Computed values

Within r2SCAN+rVV10, Ag2Pd3Te8 in C2/m, #12 is found to have an Ag 4d contribution to N(E_F) in states per eV per Ag atom of 0.11, a Pd 4d contribution to N(E_F) in states per eV per Pd atom of 0.32, a Te 5s contribution to N(E_F) in states per eV per Te atom of 0.027 and a Te 5p contribution to N(E_F) in states per eV per Te atom of 0.50.